Computed values

| compound | case | theory | remark | +4/+3 trap level above the valence band edge of amorphous La2O3 [eV] |
|---|---|---|---|---|
| an O vacancy with added N near the interface of amorphous La2O3 on amorphous SiO2 | 1.8 Å into the amorphous La2O3 from interface 1 | HISS | one site in one model; a metastable level in HSE06; the passivant doesn't stay bonded at the defect; includes a wider rearrangement of the stack; an unsure charge correction; its depth differs with its charge; the same calculation in HSE06 missed its lab check | 2.94 |